Calculated properties

Task: estimate the PBEsol result for W2CoNi [Pmm2].
Answer: frequency of the lowest Γ-point optical mode (negative values denote imaginary frequencies) 72.27 cm-1

Q: What does PBEsol give for ScPb2TaO6 [Amm2, orthorhombic]?
A: The reciprocal of the direction-averaged inverse hole effective mass is 0.568 m_0, the modulus of rigidity (Hill average) is 52.92 GPa, the aggregate Young's modulus Y (VRH) is 138.3 GPa, the Poisson's ratio (Voigt–Reuss–Hill average) is 0.307 and the polycrystalline longitudinal sound velocity is 4.599 km/s.

Q: What does PBEsol give for RbCsMgBr3Cl [Imm2]?
A: The aggregate shear-wave velocity VS is 1.492 km/s and the θD^el is 154.8 K.

Task: estimate the HSE06 result for Cd2Ge2AsP3 [C2, monoclinic] ([100] axis strained uniaxially by -2%).
Answer: maximum distance from As to its first-shell neighbors 2.640 angstrom and mean transverse normal strain 0.607 %

Q: What does LAK give for GaAl3As2PSb [Pm, monoclinic]?
A: The reciprocal of the direction-averaged inverse hole effective mass is 0.259 m_0 and the energy relative to the composition-weighted average of GaAl3As3Sb and GaAl3P3Sb in their Amm2 forms is 2.072 meV/atom.

Q: What does rVV10 give for Ar (argon) [Pm-3n, cubic] (at a pressure of 3 GPa)?
A: The volume per atom is 27.6 Å³/atom.

Q: What does PET-MAD-S 1.6 (machine-learned potential) give for Na2PbSnCl6 [R3, rhombohedral]?
A: The bulk elastic modulus is 16 GPa.

Task: estimate the HSE06 result for Ag2InGaO4 [P-3m1].
Answer: frequency of the lowest Γ-point optical mode (negative values denote imaginary frequencies) 30.21 cm-1

Task: estimate the rVV10 result for Ge2Bi2Se5 [R3m, rhombohedral].
Answer: modulus of rigidity (Hill average) 12.94 GPa, aggregate Young's modulus Y (VRH) 34.55 GPa, c11 68.08 GPa, c12 29.00 GPa, c13 21.51 GPa and c33 43.38 GPa

Q: What does r2SCAN give for WTi3N4 [Cmm2, orthorhombic] (cell parameters taken from WMo3N4) (remark: doubtful)?
A: The electron-phonon mass enhancement parameter λ is 0.385 and the electron mean free path (EMFP) at 300 K is 3.537 nm.

Task: estimate the r2SCAN result for AgCd [P4/mmm, tetragonal].
Answer: electrical resistivity at 300 K 4.1 μΩ·cm
Measurements on AgCd (Pm-3m) find a resistivity of 6.6 μΩ cm (298 K).

Task: estimate the DD-RSH-CAM+SOC result for Ca4MgSe5 [R-3m, rhombohedral].
Answer: theoretical VBM–CBM gap 3.45 eV